Calculated properties

Compound & Space group & Case & Method & Result & observed \\
\hline
Hf2Ru5N7 & C2/m & - & r2SCAN & near-Fermi-level density of states (DOS, window half-width ≈ 0.4 eV) 0.380 states/eV per atom & - \\
rhombohedral NdOF & R-3m & -3% biaxial strain in the (0001) plane & PBEsol & lattice parameter along the a axis 3.793 angstrom; lattice parameter c 20.09 angstrom; theoretical density 7.134 g/cc; mean distance to the closest neighbouring atom 2.342 angstrom; distance from oxygen to the closest atom in its first coordination shell 2.287 angstrom; maximum first-shell bond length around oxygen 2.360 angstrom & unstrained NdOF (phase not stated): density = 6.69 g/cm³; unstrained NdOF (β, rhombohedral, R-3m): a = 3.953, c = 19.702 Å \\